DFT results

crystal; system; method; remark; result
unbroken Si-O bond near the Si4O5N2-on-Si(001) interface; 1.4 Å into the amorphous Si4O5N2 from interface 1, total charge 0, reaction: among the atoms of Si-O + HF, a step that breaks F-H and forms Si-F and O-H; HISS + transition-state theory with a kT/h prefactor; "one path at one site in one model; a more direct path may be much lower; not checked against measurements"; "log10 of the zero-point-energy-corrected forward reaction frequency in Hz (s⁻¹) at 125 °C -9.1; log10 of the zero-point-energy-corrected forward reaction frequency in Hz (s⁻¹) at 400 °C 0.1; log10(k_rev/s⁻¹) with zero-point energy correction at 125 °C -2.9; log10(k_rev/s⁻¹) with zero-point energy correction at 400 °C 3.8"
an O vacancy near the interface of HfO2/SiO2 on Si0.75Ge0.25(001) strained to Si; 2.6 Å into the amorphous SiO2 from interface 1, the upper (001) face of Si0.75Ge0.25 against SiO2, total charge 0, reaction: among the atoms of Si-Si + H2O, a step that breaks Si-H and O-H and forms Si-H and O-H; r²SCAN + transition-state theory with a kT/h prefactor; "one path at one site in one model; a more direct path may be much lower; not checked against measurements"; "log10 of the zero-point-energy-corrected forward reaction frequency in Hz (s⁻¹) at 125 °C -25.6; log10 of the zero-point-energy-corrected forward reaction frequency in Hz (s⁻¹) at 400 °C -9.7; log10(k_rev/s⁻¹) with zero-point energy correction at 125 °C -25.8; log10(k_rev/s⁻¹) with zero-point energy correction at 400 °C -9.7"
Ge dangling bond with two Ge and one Si back-bond near the SiO2/Si0.25Ge0.75(001) interface, the Si0.25Ge0.75 relaxed; 0.5 Å into the Si0.25Ge0.75 from interface 2, total charge 0, reaction: Ge-H + HF → Ge-F + H2; r²SCAN+rVV10 + transition-state theory with a kT/h prefactor; "one path at one site in one model; not checked against measurements"; "log10 of the zero-point-energy-corrected forward reaction frequency in Hz (s⁻¹) at 125 °C -5.5; log10 of the zero-point-energy-corrected forward reaction frequency in Hz (s⁻¹) at 400 °C 2.3"
a Si dangling bond (backed by three Si) near the interface of SiO2 on Si(001); 0.7 Å into the Si from interface 2, total charge 0, reaction: Si-H → bare Si + H in a nearby bond; HSE06 + transition-state theory with a kT/h prefactor; "one path at one site in one model; this method missed its lab check"; "log10 of the zero-point-energy-corrected forward reaction frequency in Hz (s⁻¹) at 125 °C -15.9; log10 of the zero-point-energy-corrected forward reaction frequency in Hz (s⁻¹) at 400 °C -3.9"
an O dangling bond (backed by three Hf) near the interface of amorphous HfO2 on monolayer WS2; 1.8 Å into the amorphous HfO2 from interface 1, total charge 0, reaction: O-H → bare O + H on a nearby anion; HSE06+D3(BJ) + transition-state theory with a kT/h prefactor; "one path at one site in one model; not checked against measurements"; "log10 of the zero-point-energy-corrected forward reaction frequency in Hz (s⁻¹) at 125 °C 6.1; log10 of the zero-point-energy-corrected forward reaction frequency in Hz (s⁻¹) at 400 °C 9.1; log10(k_rev/s⁻¹) with zero-point energy correction at 125 °C 0.5; log10(k_rev/s⁻¹) with zero-point energy correction at 400 °C 5.8"
a regular Hf-O bond near the interface of HfO2 on GaAs(110); 1.8 Å into the amorphous HfO2 from interface 1, the upper (110) face of GaAs against HfO2, total charge 0, reaction: Hf-O + H2 → Hf-H + H-O; HISS + transition-state theory with a kT/h prefactor; "one path at one site in one model; the reactants have a lower arrangement; not checked against measurements"; "log10 of the zero-point-energy-corrected forward reaction frequency in Hz (s⁻¹) at 125 °C -0.2; log10 of the zero-point-energy-corrected forward reaction frequency in Hz (s⁻¹) at 400 °C 5.4"
near-interface Al-O bond (regular, non-defective) in the Al2O3/In0.5Ga0.5As(001) stack with the As-terminated substrate; 1.7 Å into the amorphous Al2O3 from interface 1, the upper As-terminated (001) face of In0.5Ga0.5As against Al2O3, total charge 0, reaction: Al-O + H2 → Al-H + H-O; RPBE + transition-state theory with a kT/h prefactor; "one path at one site in one model; may include a change elsewhere in the stack; not checked against measurements"; "log10 of the zero-point-energy-corrected forward reaction frequency in Hz (s⁻¹) at 125 °C 2.5; log10 of the zero-point-energy-corrected forward reaction frequency in Hz (s⁻¹) at 400 °C 7.0; log10(k_rev/s⁻¹) with zero-point energy correction at 125 °C -1.9; log10(k_rev/s⁻¹) with zero-point energy correction at 400 °C 4.4"
near-interfacial V_O in an amorphous Al2O3/SiO2 bilayer, both layers amorphous; 2.1 Å into the amorphous Al2O3 from interface 1, total charge +2, reaction: H in the O vacancy + H on a nearby anion → the vacancy + H2; HISS + transition-state theory with a kT/h prefactor; "one path at one site in one model; an end point may not be fully relaxed; may include a change elsewhere in the stack; the path dips below its start; the reactants have a lower arrangement; not checked against measurements"; "log10 of the zero-point-energy-corrected forward reaction frequency in Hz (s⁻¹) at 125 °C 1.8; log10 of the zero-point-energy-corrected forward reaction frequency in Hz (s⁻¹) at 400 °C 6.6"